Simulation summary

1. single In atom on free-standing monolayer 1H-TaS₂ with a single Ta vacancy, at its adsorption site: rev-vdW-DF2 Q_B(In) 0.70 e, Hirshfeld-partitioned spin magnetization on In 0.00 Bohr magnetons, total magnetization 0 Bohr magnetons, shortest In–S distance d_min 2.61 Å
2. first transition state in the aqueous oxidation of the Si-H bond of SiH(SiH3)2-H (a cluster model of silicon) by HO2⁻, 1 further explicit water, etchant at 1 mol/L, multistep oxidation; at this point: Si-O forms: ωB97M-V/SMD//B3LYP-D4 Si(central)–H(leaving) Wiberg index 0.84, IAO charge on the central Si atom 0.29 e, intrinsic atomic orbital (IAO) charge of the departing hydrogen -0.23 e, Wiberg index of the developing Si···O bond 0.17
3. aqueous conversion of [MoO2(C4H3O6)(OH)(H2O)]²⁻ (distorted octahedral, singlet, ligand bound by 1 alcohol O and 1 carboxyl O, protonated at alcohol O) to [MoO2(C4H3O6)(OH)]²⁻ (octahedral, singlet, ligand bound by 1 alcohol O and 2 carboxyl O, protonated at alcohol O), balanced by liquid water; ligand, in any protonation state: L-tartrate: PBE0-D3(BJ)/SMD//B3LYP-D4 with no outer waters (remark: not checked against measurements) Gibbs energy change under standard-state conditions at 25 °C -8.3 kJ mol⁻¹
4. InGaZnO₄ with an amorphous structure, Zn atom (bonded to 4 O; 3.72 Å from the defect) at interstitial H (charge -1; as a hydroxyl; nearest metals Zn at 2.4 Å, Ga at 2.5 Å, Ga at 2.5 Å, In at 2.7 Å and Zn at 3.2 Å): HSE06 on r²SCAN geometries (remark: such values missed their lab check; a learned potential made the glass; metals trap two of the electrons, and in HSE06 such forms are almost never as stable as charge +1; includes a lasting rearrangement of the glass) ⁶⁷Zn NQCC (C_Q) 16.7 MHz
5. Al(N(CH₃)₂)2F on Al-terminated RuAl(100): detailed balance with unit sticking on RPBE//rev-vdW-DF2 (remark: the same calculation in rev-vdW-DF2 missed its lab check on binding energies) log₁₀ of the desorption rate coefficient in s⁻¹ at 200 °C 0.5, log₁₀ of the desorption rate coefficient in s⁻¹ at 300 °C 3.9, log₁₀ of the desorption rate coefficient in s⁻¹ at 400 °C 6.3
6. NiAl₃ (Pnma, no. 62), exchange of a host Al atom with a neighboring Al vacancy, jump from Al Wyckoff position 8d to an equivalent position, length 2.83 Å, displacement [0, -0.39, 0] in units of the cell vectors: GGA-PBEsol (remark: not checked against measurements) saddle-point energy relative to the initial state 0.85 eV
7. NiAl (Pm-3m), free-standing 0.61 nm thick (110) film, 3 atomic layers, with 8.6 N atoms/nm² adsorbed in an ordered layer on the top face, 300 K, current along [001], by projection on atomic spheres: r²SCAN (remark: the adsorbed layer is unstable against desorbing as molecules) proportion of the total ballistic conductance G_bal in the nitrogen adlayer 10.7 %, proportion of the total ballistic conductance G_bal on the Al and Ni atoms of plane 1 from the top 30.6 %, proportion of the total ballistic conductance G_bal on the Al and Ni atoms of plane 2 from the top 32.0 %, proportion of the total ballistic conductance G_bal on the Al and Ni atoms of plane 3 from the top 26.7 %
8. the reaction NH* → H* + N* on Ir(211): rev-vdW-DF2 N-H bond length in the transition state (breaking bond) 1.41 Å, magnitude of the imaginary vibrational wavenumber at the saddle point, slab kept rigid 1325 cm^-1, net Bader charge of the adsorbate at the transition state -0.58 e, ΔE_ZPE‡ for the forward reaction -0.18 eV
9. gold (Au), substitutional iridium (Ir_{Au}): r²SCAN (remark: the same calculation in PBEsol missed its lab check) principal value of the isotropic elastic dipole tensor, P (positive = expansive) -3.4 eV
10. gas-phase reaction MoEt5 → MoHEt4 + C2H4: transition-state theory on ωB97M(2)//PBE0-D3(BJ) (remark: not checked against measurements) log10 of the high-pressure-limit rate constant in s⁻¹ at 200 °C 2.3, log10 of the high-pressure-limit rate constant in s⁻¹ at 300 °C 4.2, log10 of the high-pressure-limit rate constant in s⁻¹ at 400 °C 5.6
11. ferroelectric orthorhombic zirconia, nitrogen substituting for oxygen (N_{O}), site 4a, local environment Zr: 3, O: 1, mean bond length at the site 2.23 Å: HSE nearest-neighbor N-Zr distance (charge state -1) 2.00 Å, displacement of N from the lattice site in charge state -1 0.04 Å
12. one Bi atom on free-standing monolayer 1H-WS2 with one W vacancy: rev-vdW-DF2 on r²SCAN+rVV10 geometries (remark: not checked against measurements; a trap on the path costs more to leave; leaving the opening costs more) barrier to cross the sheet from its landing position 1.41 eV
13. alpha-quartz SiO2 (P3221), Pb on Si's site, net spin 1 μB at charge -1 and 0 μB at charge -2: DD-r²SCAN (remark: such values missed their lab check) vertical emission energy for radiative capture of an electron by the defect in charge state -1 1.92 eV, vertical photoionization energy for electron emission from charge state -2 6.01 eV, vertical PL energy, valence band hole captured by the defect at q = -2 4.57 eV, vertical excitation energy from the VBM to the defect level, initial charge state -1 8.66 eV
14. chlorinated monoclinic HfO2(-111), with 2.3 terminal Cl and 6.9 bridging Cl per nm², recoil ejection of Cl from the surface, momentum imparted along the outward normal to Cl lying 0.69 Å below the uppermost atom and held to the surface by 2 Cl-Hf bonds, 1.31 nm² surface cell at 0 K: PBEsol on r²SCAN geometries (remark: not checked against measurements) unrelaxed removal energy of neutral Cl (all atoms fixed) 5.55 eV
15. a shorted capacitor of wurtzite Al0.75Sc0.25N (0001) between Si-ended CoSi2(111) electrodes, 8 cation planes thick, ordered alloy with zigzag chains of the rarer cation, fluorite-type CoSi2 strained to fit the film, abrupt single-domain model: r²SCAN+rVV10 (remark: not checked against measurements; an electrode reconstructed) normal component of the electric field within the film (negative if directed against the polarisation) 2.7 MV/cm
16. organosilicate glass (SiCOH) with two methyl groups to three Si (modelled as Si27C18O45H54), reaction Si-CH3 + H2O → Si-OH + CH4 of one molecule with one Si-CH3 bond, at one 1.83 Å bond picked for a low transition state, with the attacked Si bonded to 3 O and 1 C, and the leaving C to 3 H and 1 Si at angles of 111°, 111° and 111° to the bond, with the molecule beside it, before it reacts: r²SCAN+rVV10 (remark: the glass is a bond-switching model) Bader charge on the attacked Si atom 3.15 e, Bader charge on the leaving C atom -0.70 e, AIM charge on the oxygen atom from the reactant molecule -1.26 e, net Bader charge on the transferring H 0.63 e
17. diamond cubic Si (Fd-3m), B on Si's site next to interstitial Mn, charge +1, spin 5/2, about C3v symmetry, nucleus: Si with 1 B at 2.18 Å, 3 Si at 2.37 to 2.48 Å and 1 Mn at 2.60 Å, 2.6 Å from the atom with the most spin, mean of 3 alike: DD-PBE0 on HSE06 geometries net unpaired spin inside the atomic Voronoi polyhedron 0.057 electrons
18. amorphous In-Ga-Zn oxide (In:Ga:Zn = 2:1:1), O atom (bonded to 1 In, 1 Ga and 1 Zn; 3.90 Å from the defect) at interstitial H (charge +1; as a hydroxyl; nearest metals In at 2.6 Å, In at 2.8 Å, Ga at 2.8 Å, In at 2.9 Å and Ga at 3.1 Å): LAK on r²SCAN geometries (remark: such values missed their lab check; a learned potential made the glass) C_Q (e²qQ/h) of ¹⁷O 4.83 MHz
19. scandium-doped wurtzite AlN (16.7% of cation sites), (0001)-oriented film at +2% biaxial strain, single Al₄₀Sc₈N₄₈ special quasirandom structure, lowest unconstrained polarization-switching path found for 48 formula units: DFT-LDA (remark: not checked against measurements) polarization reversal barrier 65.7 meV per formula unit
20. CHCHCHCHCHO(ads) → CHCHCHCCHO(ads) + H(ads) on the Cu(111) surface: rev-vdW-DF2 C-H bond length in the transition state (breaking bond) 1.75 Å, magnitude of the imaginary vibrational wavenumber at the saddle point, slab kept rigid 700 cm^-1, net Bader charge of the adsorbate at the transition state -0.98 e, ΔE_ZPE‡ for the forward reaction -0.16 eV
21. gas-phase dissociative ionization e⁻ + TeMe(CF3) → Te(CF3)⁺ + CH3 + 2 e⁻: PBE0-D3(BJ)//ωB97X-D3(BJ) (remark: not checked against measurements) thermochemical threshold E_th(0 K) 11.51 eV
22. B20 CoSi(001) / 4 atomic planes of rock-salt TiN(001) / B20 CoSi(001) junction, stack listed bottom to top, 1:2:1 surface unit cells, maximum strain 2.4%, twist between close-packed rows of successive crystals 23° then 23°: PBEsol + Landauer transport (remark: the same calculation in r2SCAN missed its lab check on sharp joins of pure metals; an idealized interface; sensitive to the cell, as the crystal has few channels; its magnetic state is unsure) area-specific resistance 235 fΩ m², average electron reflection coefficient 94.3 %, area-normalised Landauer conductance, G/A 0.004012 ×10¹⁵ S/m²
23. gas-phase dissociation BH2(NHMe) → BH(NHMe) + H: PBE0-D3(BJ)//ωB97X-D3(BJ) (remark: not checked against measurements) bond strength (BDE, 0 K) 4.34 eV
24. CH₃CH(ads) → CH₃C(ads) + H(ads) on the Mo(111) surface: harmonic transition-state theory on optB88-vdW//rev-vdW-DF2 (remark: the same calculation in rev-vdW-DF2 missed its lab check on barriers) log10(k_f/s⁻¹) at 200 °C 9.7, log10(k_f/s⁻¹) at 300 °C 10.2, log10(k_f/s⁻¹) at 400 °C 10.5, log10 of the reverse rate constant in s⁻¹ at 300 °C, per site at unit coverages 5.3